First-principles data

4H-SiC [P63mc], interstitial C, 4H polytype, charge +1, spin 1/2, about C1 symmetry, nucleus: C with 1 C at 1.31 Å and 2 Si at 1.82 to 1.83 Å, part of the defect and with the most spin
functional: r²SCAN on HSE06 geometries
remark: in a test radical the isotropic part was over 25% off the all-electron value
A_iso(¹³C): 74.4 MHz
b(¹³C) (where A∥ = a + 2b): 50.8 MHz

cubic diamond (C), pair made of a vacancy and interstitial H, charge -2, spin 1/2, about Cs symmetry, nucleus: C with 4 C at 1.54 to 1.56 Å, 2.45 Å from the atom with the most spin, mean of 2 alike
functional: DFT-HSE06
A_iso(¹³C): 25.4 MHz
b(¹³C) (where A∥ = a + 2b): 3.15 MHz
N↑ − N↓ in the atom's Voronoi cell: 0.025 electrons
s-projected spin magnetization within the atom's PAW sphere: 0.004 electrons
net p-electron spin within the atom's projector augmented-wave sphere: 0.015 electrons